DFT results

Task: estimate the GGA-PBEsol result for Cl1 I1 Rb2 (space group P4/mmm).
Answer: transverse speed of sound in a polycrystal 1.402 km/s and elastic Debye temperature 133.1 K

Q: What does GGA-PBEsol give for Be4 S3 Te1 (space group P4̄3m)?
A: The transverse speed of sound in a polycrystal is 4.113 km/s and the elastic Debye temperature is 537.5 K.

Q: What does GGA-PBEsol give for O1 Te3 Zn4 (space group P4̄3m)?
A: The transverse speed of sound in a polycrystal is 1.744 km/s and the elastic Debye temperature is 205.6 K.

Task: estimate the PET-OMAD-S (machine-learned potential) result for Al3 Ba1 Ge3 H3 Sr2 (space group R3).
Answer: transverse speed of sound in a polycrystal 2.873 km/s and elastic Debye temperature 351.5 K